r²SCAN+rVV10 with independent particles and HSE06's gap, at 589 nm predicts that orthorhombic Ge2S3 (Cmcm) has a refractive-index anisotropy Δn at 589 nm (when below the direct energy gap) of 0.130 and a refractive index n at 589 nm (below the direct band gap) of 2.58. r²SCAN+rVV10 with independent particles and HSE06's gap, at 589 nm predicts that MgSnSeBr2 (Cmcm) has a refractive-index anisotropy Δn at 589 nm (when below the direct energy gap) of 0.108 and a refractive index n at 589 nm (below the direct band gap) of 2.45. r²SCAN+rVV10 with independent particles and HSE06's gap, at 589 nm gives orthorhombic GaTeI (Pmn21) a refractive-index anisotropy Δn at 589 nm (when below the direct energy gap) of 0.142 and a refractive index n at 589 nm (below the direct band gap) of 2.85. r²SCAN with independent particles and HSE06's gap, at 589 nm gives tetragonal TiZrSr2O6 (P4/mmm) a refractive-index anisotropy Δn at 589 nm (when below the direct energy gap) of 0.013 and a refractive index n at 589 nm (below the direct band gap) of 2.14. r²SCAN+rVV10 with independent particles and HSE06's gap, at 589 nm gives hexagonal AlNaSi2C3 (P63/mmc) a refractive-index anisotropy Δn at 589 nm (when below the direct energy gap) of 0.135 and a refractive index n at 589 nm (below the direct band gap) of 2.59. r²SCAN with independent particles and HSE06's gap, at 589 nm gives Ca4TiN4 (P-1) a refractive-index anisotropy Δn at 589 nm (when below the direct energy gap) of 0.080 and a refractive index n at 589 nm (below the direct band gap) of 2.52. r²SCAN+rVV10 with independent particles and HSE06's gap, at 589 nm gives monoclinic ClF (P21/c) a refractive-index anisotropy Δn at 589 nm (when below the direct energy gap) of 0.639 and a refractive index n at 589 nm (below the direct band gap) of 1.90. r²SCAN+rVV10 with independent particles and HSE06's gap, at 589 nm gives olivine-type SnCa2S4 a refractive-index anisotropy Δn at 589 nm (when below the direct energy gap) of 0.108 and a refractive index n at 589 nm (below the direct band gap) of 2.23.